Simulation summary

Q: What does HSEsol give for the (100) facet of Ga2AlAs3 (No. 119) (film thickness 4.1 Å)?
A: The calculated E_g^dir is 2.318 eV.

Task: estimate the HSE06@PBE result for WMoTe4 (Pmma).
Answer: calculated VBM–CBM gap 1.13 eV

Q: What does DFT-PBEsol give for a neutral platinum-site vacancy (V_Pt) (site 5 of 7) in Pt7PdGeSi7 (No. 6) (32-atom simulation cell)?
A: The near-Fermi-level density of states (DOS, window half-width ≈ 0.4 eV) is 0.251 states/eV per atom.

Q: What does DFT (LDA) give for the (11-20) surface of InGaN2 (P3m1) (10.1 Å film)?
A: The ionization potential (IP) is 5.77 eV.

Q: What does DFT-PBEsol give for the (111) facet of vacancy-ordered double perovskite Rb2TiCl6 (No. 225) (film thickness 17.1 Å)?
A: The surface energy per unit area is 0.07 J m-2.

Task: estimate the DFT-PBE result for a mercury dopant on an aluminum site (Hg_Al) in In2AlAs3 (No. 8) (1 in every 5 substituted) (remark: doubtful: it includes the strain energy of another functional's geometry).
Answer: substitution energy E_sub 1.73 eV

Q: What does DFT-PBEsol give for the (100) surface of LaRhSi3 (I4mm) (6.4 Å film)?
A: The work function is 3.96 eV.

Task: estimate the r2SCAN+D3(BJ) result for Ga2TeSe (P3m1).
Answer: directionally averaged hole effective mass (harmonic mean) 0.202 m_0

Task: estimate the DFT (LDA) result for SeS3 (Im-3m).
Answer: bulk modulus 98 GPa

Q: What does r2SCAN+D3(BJ)-ATM give for Li4Cl3F (No. 221)?
A: The average high-frequency dielectric constant is 2.658, the static refractive index n(0) averaged over directions is 1.630 and the Δn (n_e − n_o) is 0.000.

Task: estimate the DFT (r2SCAN) result for the (100) facet of ordered TiSi0.5Ge1.5 (No. 5) (film thickness 6.4 Å).
Answer: calculated VBM–CBM gap 0.00 eV

Q: What does PBE+D3(BJ) give for Pt2SSeTe2 (No. 6)?
A: The bulk modulus is 76 GPa.

Task: estimate the optB88-vdW result for a neutral Sn vacancy in SnGe7 (Amm2) (32-atom cell, Sn-rich) (remark: doubtful: it includes the strain energy of another functional's geometry).
Answer: energy of formation 1.11 eV

Task: estimate the GLLB-SC result for a two-dimensional (2D) nanosheet of BiSbTe3 (No. 12) (1-layer slab) (remark: doubtful).
Answer: directionally averaged hole effective mass (harmonic mean) 0.280 m_0

Q: What does revTPSS give for a nitrogen dopant on a sulfur site (N_S) (next to 3 Pt) in SnPtS2Se2 (No. 156) (1 in every 8 substituted)?
A: The total magnetic moment per cell is 1 μB and the highest spin moment of any atom is 0.537 μB.

Q: What does DFT-PBE give for the (11-20) facet of InGa2As3 (No. 156) (film thickness 4.2 Å)?
A: The CBM depth below vacuum is 3.69 eV.

Q: What does DFT-PBEsol give for the (001) surface of LiAlO2 (P41212) (7.8 Å film)?
A: The surface energy per unit area is 1.70 J m-2.

Task: estimate the DFT-PBEsol result for the (001) facet of NiBi2 (No. 12) (film thickness 16.4 Å) (remark: doubtful: it includes the strain energy of another functional's geometry).
Answer: surface energy per unit area 0.38 J m-2

Q: What does PET-OMAD-S (machine-learned potential) give for Ta3W3C5 (No. 8)?
A: The average volume per atom is 11.2 Å³/atom.

Q: What does HSE06@PBE give for the (001) facet of Ge2Si (No. 63) (film thickness: 9.9 Å, termination: H)?
A: The calculated VBM–CBM gap is 1.06 eV.

Task: estimate the DFT (r2SCAN) result for a neutral Ta-on-Hf antisite in HfTaNbC3 (P3m1) (24-atom cell, from the pure elements).
Answer: energy of formation 1.07 eV

Task: estimate the DFT (LDA) result for MnSiN2 (Pna21).
Answer: highest spin moment of any atom 4.395 μB

Task: estimate the PBE0 result for Hf4Zr2Ni3Pt3Ge6 (No. 25).
Answer: calculated VBM–CBM gap 1.32 eV

Q: What does DFT-PBEsol give for an antimony dopant on a tungsten site (Sb_W) in WSiO4 (No. 119) (1 in every 4 substituted)?
A: The total magnetic moment per cell is 1.001 μB and the highest spin moment of any atom is 0.616 μB.